InGaZnO4 with an amorphous structure, O atom (bonded to 2 In and 2 Zn; 2.78 Å from the defect) at interstitial H (charge -1; as H on metal; nearest metals In at 2.1 Å, In at 2.1 Å, Zn at 2.7 Å, Ga at 2.7 Å and In at 2.7 Å)
functional: LAK on r²SCAN geometries
remark: such values missed their lab check; a learned potential made the glass; usually not the lowest form at this charge; the sign means little, as η is near 1
¹⁷O quadrupole coupling constant (C_Q): -1.38 MHz